First-principles data

At the HSE06 level, BaSrHf3O8 (space group #8) shows a theoretical band gap of 5.77 eV.
Experimentally, unstrained Cu2ZnSnSe4 (kesterite, I-4) has a band gap of 1.0 eV (approximate value). At the LDA level, kesterite Cu2ZnSnSe4 (space group #82) (-1% (001) biaxial strain) shows a theoretical band gap of 0.00 eV.
At the HSE06 level, Mg2BiN (space group #166) shows a theoretical band gap of 0.00 eV.
At the DD-r2SCANH level, K2LiScI2Br4 (space group #87) (+1.5% (110) biaxial strain) shows a theoretical band gap of 5.50 eV.
According to HSE06, Sc2HfInC (space group #123) (uniaxial strain ε = +1% along [110]) has a theoretical band gap of 0.00 eV.
At the HSE06 level, IrPS (space group #198) (uniaxial strain ε = +3.6% along [001]) shows a theoretical band gap of 2.71 eV.
According to LDA, CdZn6S7 (space group #160) has a theoretical band gap of 1.39 eV.
At the HSE06 level, ZrAu3 (space group P63/mmc) shows a theoretical band gap of 0.00 eV.